First-principles data

The (001) surface plane of ZnCdHg₂S₄ (Pmm2) was studied in r2SCAN, where its E_surf equals 0.21 J m⁻². As measured, TaLiO3 (R3c) has a formation enthalpy of -1419.2 kJ/mol (hexagonal, 298 K). ferroelectric TaLiO₃ was studied in r2SCAN, where its enthalpy of formation equals -2.95 eV atom⁻¹. Within r2SCAN, Hf₁₂Cs₂N₁₅ (C2/m) is found to have a B0 of 145 GPa. Heusler Co2MnSb (Fm-3m) (elements: metals) was studied in r2SCAN, where its minimum swap energy ΔE_swap over pairs of unlike atoms equals 1.80 eV. Within HSE06, Sr₂PN₃ (Cmce) is found to have a calculated minimum direct band gap of 3.56 eV. Within RPBE, Nb₂SnS₆ (P3̄m1) (remark: on (0001)) is found to have an E_pzc from RPBE of 1.28 V and a double-layer capacitance (RPBE) of 11.6 μF/cm². Li₈Ge₂TeSe₇ (Pmn2₁) was studied in the study of doping limits (r2SCAN+rVV10, against HSE06's band edges), where its depth of the n-type pinning level below the bottom of the conduction band equals 0.65 eV, its p-type Fermi level limit above Ev equals 0.88 eV and its lower of the n-type and p-type doping limits equals 0.65 eV. In₃Zn₇Mg₂Li₃Se₂S₁₃ (P1) was studied in r2SCAN+rVV10, where its net magnetic moment μ equals 0.00 μB per atom.